DFT results

orthorhombic Cl4CoNi in #74 / r2SCAN+U+rVV10 / E_f: -1.04 eV/atom
MgZrNi2Sb2 in I-42d / r2SCAN / E_f: -0.69 eV/atom
monoclinic Co2F6K in #11 / r2SCAN+U / E_f: -2.45 eV/atom
FrCuNpTe3 in Cmmm / r2SCAN+rVV10 / E_f: -0.99 eV/atom
TaCoSi in Cmcm, no spin / r2SCAN / E_f: -0.58 eV/atom
ZrTi2Ga4 in I4/mmm / r2SCAN / E_f: -0.58 eV/atom
MoNi5Be2 in I4/mmm / r2SCAN / E_f: -0.21 eV/atom
monoclinic As2S2Te in #8 / r2SCAN+rVV10 / E_f: -0.05 eV/atom
diopside (CaMgO6Si2) in #15 / HSE06 / E_f: -3.04 eV/atom; vs measured: formation enthalpy -3206.2 kJ/mol (diopside, 298 K)
Mn4F15 in C2 / PBE+U / E_f: -2.47 eV/atom
monoclinic O6RuSr2Tb in #14 / r2SCAN / E_f: -2.73 eV/atom
triclinic Ba3P14 in #2 / r2SCAN+rVV10 / E_f: -0.54 eV/atom
cubic Cl6CrCs2Na in #225 / r2SCAN+rVV10 / E_f: -2.08 eV/atom
cubic Li2MgSn in #216 / PBE / E_f: -0.35 eV/atom
Ba2CoO4 in P-3m1 / r2SCAN+U / E_f: -2.13 eV/atom
rhombohedral Na3P7 in #161 / r2SCAN+rVV10 / E_f: -0.36 eV/atom